## tetragonal TaMoCo6 (P4/mmm), at 10 GPa
DFT (PBE) results
DOS within ~0.2 eV of E_F: 0.898 states/eV per atom

## trigonal Sn2GeSi (P3m1)
DFT (PBE) results
remark: doubtful: it includes the strain energy of another functional's geometry
E_form: 0.12 eV per atom

## trigonal Sn2ZrSe3Te3 (P3m1)
optB88-vdW results
E_form: -0.50 eV per atom

## orthorhombic CsGeI2Br (Pmmm), -1% equibiaxial strain in (001)
DFT (PBEsol) results
a-axis length: 4.293 Å
unit cell dimension b: 5.362 Å
length of lattice vector c: 8.026 Å
ρ_calc: 4.848 g/cc
average nearest-neighbor distance: 3.058 Å
d_min(Cs–first shell): 3.935 Å

## orthorhombic AlB3N4 (Imm2), at 2 GPa
r²SCAN+rVV10 results
a-axis length: 2.628 Å
unit cell dimension b: 12.22 Å
length of lattice vector c: 4.685 Å
ρ_calc: 2.548 g/cc
average nearest-neighbor distance: 1.493 Å
d_min(N–first shell): 1.361 Å

## monoclinic TaWC (C2/m)
DFT (PBE) results
DOS within ~0.2 eV of E_F: 0.368 states/eV per atom

## rhombohedral In4Ga3PAs6 (R3m), -1% [0001] uniaxial strain
PET-OMat-S (machine-learned potential) results
atomic volume: 26.6 Å³ per atom

## orthorhombic Al3As2Sb (Imm2), +2% equibiaxial strain in (001)
HSE06@PBE results
computed smallest direct gap: 1.756 eV